Calculated properties

Task: estimate the MACE-MPA-0+D3(BJ) (machine-learned potential) result for the (100) surface of AgTaO3 (P4/mbm) (11.0 Å film).
Answer: surface energy 1.16 J/m2

Task: estimate the HSEsol result for the (10-10) surface of Sc3NiGa3Ge2 (P-62m) (11.4 Å film) (remark: doubtful: it includes the strain energy of another functional's geometry).
Answer: surface energy 1.14 J/m2

Task: estimate the AM05 result for V_{Zn}^{0} in CaZn4Al2 (I4/mmm) (28-atom supercell).
Answer: density of states within about 0.4 eV of the Fermi level 0.355 states/eV per atom

Task: estimate the r2SCAN result for Hf4Pt2NiPdGe4 (Cm).
Answer: volume 18.4 Å³/atom